DFT results

Formula & Symmetry & Functional & Result \\
\hline
KLi5Bi2 & P3m1 & SG4 & shear modulus (VRH average) 12.13 GPa; modulus of elasticity (Hill average) 29.69 GPa; C$_{11}$ 51.09 GPa; C$_{12}$ 12.03 GPa; C$_{13}$ 4.68 GPa; C$_{33}$ 26.69 GPa \\
rhombohedral ordered In$_{0.5}$Ga$_{0.5}$Se & R3m, No. 160 & PET-OMAD-S (machine-learned potential) & shear modulus (VRH average) 19.48 GPa; modulus of elasticity (Hill average) 51.19 GPa; C$_{11}$ 72.64 GPa; C$_{12}$ 36.31 GPa; C$_{13}$ 32.44 GPa; C$_{33}$ 66.16 GPa \\
RuAgCu2 & Pmm2 & PET-OMAD-S (machine-learned potential) & shear modulus (VRH average) 54.09 GPa; modulus of elasticity (Hill average) 147.2 GPa; Poisson's ratio (Voigt–Reuss–Hill average) 0.360; polycrystalline longitudinal sound velocity 4.867 km s⁻¹; aggregate shear-wave velocity V$_{S}$ 2.274 km s⁻¹; Debye temperature from elastic constants 321.4 K \\
Al4BNAs4 & R3m & PET-OMat-S (machine-learned potential) & shear modulus (VRH average) 40.35 GPa; modulus of elasticity (Hill average) 104.2 GPa; C$_{11}$ 127.9 GPa; C$_{12}$ 57.05 GPa; C$_{13}$ 47.65 GPa; C$_{33}$ 195.2 GPa \\